DFT results

Calculations on a substitutional manganese impurity at the titanium site in rhombohedral Ti-Co-Ni compound Ti₂Co₃Ni (space group No. 166) (1 of 8 replaced) with DFT-HSE06 yield a spin polarisation near the Fermi level of -24.20 %, a net spin moment of the cell of 14.75 μB and a largest spin moment on one atom of 4.146 μB.
Calculations on a (112̄0)-oriented rhombohedral indium chromium oxide InCrO₂ surface (space group No. 166) (6.0 Å thick film) with DFT-PBEsol yield a spin polarisation near the Fermi level of 72.38 % and a largest spin moment on one atom of 2.302 μB.
With DFT-r2SCAN, we obtain for Au substituting for Cu (5-fold site) in Sr2MnCu3As4 (space group P-4m2) (6.67% Au) (remark: not the ground state) a spin polarisation near the Fermi level of 17.50 %, a net spin moment of the cell of 23.87 μB and a largest spin moment on one atom of 4.250 μB.
Calculations on a substitutional gallium impurity at the cadmium site (site 3 of 3) in tetragonal copper cadmium indium oxide CuCd₆InO₈ (space group No. 111) (1 of 12 replaced) with DFT-r2SCAN (remark: doubtful) yield a spin polarisation near the Fermi level of -17.23 %.